B2GP-PLYP-D3(BJ)//ωB97X-D3(BJ) run on formation of a rearranged PH(SiH3)⁺ ion via e⁻ + PH2(SiH3) → PH(SiH3)⁺ + H + 2e⁻ in the gas phase (remark: not checked against measurements) finished: thermochemical threshold at 0 K = 11.03 eV
CCSD(T)//ωB97X-D3(BJ) run on gas-phase dissociative ionization e⁻ + TiMeF3 → TiMeF2 + F⁺ + 2 e⁻ (remark: not checked against measurements) finished: thermochemical threshold at 0 K = 23.43 eV
PBE0-D3(BJ)//ωB97X-D3(BJ) run on electron-attachment-induced cleavage of vapor-phase CHCl2I into neutral CCl2I and the atomic hydrogen anion (remark: not checked against measurements) finished: thermochemical threshold at 0 K = 3.13 eV
r²SCAN-D4//ωB97X-D3(BJ) run on gas-phase dissociative electron attachment e⁻ + tBu-amd → CH3C(N)NC(CH3)3 + tBu⁻, parent molecule: the neutral radical of the N,N'-di-tert-butylacetamidinato ligand (remark: not checked against measurements) finished: thermochemical threshold at 0 K = 2.70 eV
ωB97M-V//ωB97X-D3(BJ) run on gas-phase dissociative ionization e⁻ + Me2SO → CH3S(O)CH2 + H⁺ + 2 e⁻, parent molecule: dimethyl sulfoxide (remark: not checked against measurements) finished: thermochemical threshold at 0 K = 17.78 eV
CCSD(T)//ωB97X-D3(BJ) run on gas-phase dissociative ionization e⁻ + BMe(OH)2 → BMe(OH)⁺ + OH + 2 e⁻ (remark: not checked against measurements) finished: thermochemical threshold at 0 K = 12.53 eV
B2GP-PLYP-D3(BJ)//ωB97X-D3(BJ) run on the gas-phase dissociative ionization e⁻ + ZrCp(OH)2 → Zr(OH)2⁺ + Cp + 2 e⁻ (remark: not checked against measurements) finished: thermochemical threshold at 0 K = 10.87 eV
B2GP-PLYP-D3(BJ)//ωB97X-D3(BJ) run on reaction HfF2(NH2)(g) + e⁻ → HfF(NH2)⁻(g) + F(g) (remark: not checked against measurements) finished: thermochemical threshold at 0 K = 6.35 eV